Calculated properties

Calculations on an In atom (bonded to 6 O and 1 H; to 6 O without the defect; 2.06 Å from the defect) at an O vacancy with one H 2.7 Å away (charge -1; as H on metal; the missing O was bonded to 3 In and 1 Zn; the metals nearest to the vacant site are In at 1.5 Å, In at 2.1 Å, Zn at 2.2 Å, In at 2.4 Å and In at 3.7 Å) in amorphous In-Zn oxide (In:Zn = 2:1) with HSE06 on r2SCAN geometries (remark: such values missed their lab check, which had only other elements; a learned potential made the glass; it may ionize in a larger cell; metals trap two of the electrons, and in HSE06 such forms are almost never as stable as charge +1) yield a C_Q(¹¹⁵In) of -177 MHz.
Calculations on an In atom (with a share of the trapped electrons; neighbours O at 2.08, 2.13 and 2.18 Å; nearest metal In at 2.95 Å; 4.0 Å from the defect) at an O vacancy holding one H (charge -1; as H on metal; the missing O was bonded to 2 In, 1 Ga and 1 Zn; nearest metals Ga at 1.9 Å, Zn at 2.1 Å, In at 2.2 Å, In at 2.4 Å and In at 3.6 Å) in amorphous 3:2:1 indium-gallium-zinc oxide with DFT-r2SCAN (remark: such values missed their lab check, which had only other elements; a learned potential made the glass; it may ionize in a larger cell; metals trap two of the electrons, and in HSE06 such forms are almost never as stable as charge +1) yield a C_Q(¹¹⁵In) of -204 MHz and a quadrupolar asymmetry of 0.63.